DFT results

* 1L SnS/Ru(11-20) interface: r2SCAN+rVV10 with HSE06 band edges (remark: the sheet didn't stay whole; this method failed a lab check: a barrier's change between two contacts, against spectra) electron barrier 0.688 eV, hole barrier 1.45 eV
* YSF(0001) covered by Co2Si(101): r2SCAN+rVV10 (remark: this method failed a lab check: work of separation) work of separation 0.68 J/m²
* TiO2(101) [P42/mnm] covered by Zn(0001): r2SCAN+rVV10 (remark: this method failed a lab check: work of separation) work of separation 0.78 J/m²
* amorphous Zr0.6Ca0.4O1.6 on GaN: dielectric-dependent PBE0 (remark: a learned potential made the glass) computed insulator gap 5.794 eV
* VGe2/O-terminated diamond(111) stack: r2SCAN with HSE06 band edges (remark: this method failed its lab check) electron barrier 3.89 eV, hole barrier 1.40 eV
* MgSiAs2(001)/Si(100) junction, lattice match 3: HSE06 (remark: this method missed its lab check) valence offset (film less substrate) -0.53 eV, conduction offset (film less substrate) 0.09 eV
* C2/c CaAl4O7(100) on P-4m2 Si3Ge(210) [diamond structure (310)]: r2SCAN+rVV10 with HSE06 band edges valence offset (film less substrate) -3.43 eV, conduction offset (film less substrate) 1.63 eV
* I-42d CuAlSe2(110) on F-43m ZnSe(110): r2SCAN+rVV10 (remark: this method missed its lab check) conduction offset (film less substrate) 0.46 eV
* TiN(001)/α-cristobalite-type SiO2(001) interface: r2SCAN+rVV10 spacing 1.89 Å
* P-6m2 NbN(10-10) on Pa-3 RuS2(100): r2SCAN+rVV10 (remark: this method failed a lab check: work of separation) work of separation 0.64 J/m²
* Pbam Bi2Al4O9(001) on I4/mmm SrO2(001): r2SCAN+rVV10 with HSE06 band edges valence offset (film less substrate) -0.19 eV, conduction offset (film less substrate) -1.03 eV
* Cu(111) on KCl(001) (rock salt structure): r2SCAN+rVV10 spacing 2.90 Å
* CuZn(110)/BaO-terminated BaZrO3(001) interface: r2SCAN+rVV10 (remark: this method failed a lab check: a work of adhesion's change between two substrates) work of separation 0.81 J/m², work of adhesion (at most twice the metal's surface energy) 0.81 J/m², contact angle 120 degrees
* Fd-3m Bi2Sn2O7(110) on Fm-3m PbS(110): r2SCAN+rVV10 with HSE06 band edges valence offset (film less substrate) -3.08 eV
* Hf/AlSb(110) stack: r2SCAN with HSE06 band edges (remark: this method failed a lab check: a barrier's change between two contacts on one III–V crystal; this method failed a lab check: a barrier's change between two nitrides or other such compounds on Si or Ge) electron barrier 0.66 eV, hole barrier 0.91 eV
* ScNiBi(110) covered by BP(110): r2SCAN+rVV10 work of separation 2.06 J/m², shortest distance across 2.16 Å, interface dipole 1.48 eV
* ZrSi2 on Si(001), with segregated Li: r2SCAN with HSE06 band edges (remark: this method failed its lab check) electron barrier 0.10 eV, hole barrier 1.02 eV
* Fe(110) covered by trigonal GeO2(10-11): r2SCAN+rVV10 (remark: this method missed its lab check) static permittivity of the film's bulk crystal along the normal 6.07, electronic permittivity of the film's bulk crystal along the normal 3.02
* InSb(110) covered by Ba3As2O8(01-12): r2SCAN+rVV10 work of separation 0.41 J/m², shortest distance across 2.23 Å, interface dipole -1.06 eV
* YTaO4(001) covered by GeSb2Te4(0001): r2SCAN+rVV10 work of separation 0.35 J/m², shortest distance across 3.10 Å, interface dipole -0.50 eV
* Mo2C(101) deposited on tetragonal ZrO2(101): r2SCAN+rVV10 with HSE06 band edges (remark: this method failed a lab check: a barrier's change between two metals on one substrate) electron barrier 1.91 eV, hole barrier 3.78 eV
* ReB2/Si(001) stack: r2SCAN with HSE06 band edges (remark: this method failed its lab check) electron barrier 0.46 eV, hole barrier 0.66 eV
* ZrH on GaN(10-10): r2SCAN with HSE06 band edges (remark: this method failed its lab check) electron barrier 0.73 eV, hole barrier 2.42 eV
* Ga-doped CoSi2/Si(001) interface with a half-filled Co plane (Ga on Si site), areal density 1.69 × 10¹⁴ cm⁻²: r²SCAN (remark: the contact is strongly strained; an idealized interface; this method failed its lab check) energy relative to the main interface site (in place of Si, in the interior of Si) 0.69 eV, energy relative to the main interface site (in place of Si, in the seventh atomic layer of Si) 0.65 eV, energy relative to the main interface site (in place of Si, in the third atomic layer of Si) 0.44 eV, energy relative to the main interface site (in place of Si, in the second atomic layer of Si) 0.23 eV, energy relative to the main interface site (in place of Si, in the first atomic layer of Si) 0.32 eV, energy relative to the main interface site (as an interstitial, in the interface) 0.10 eV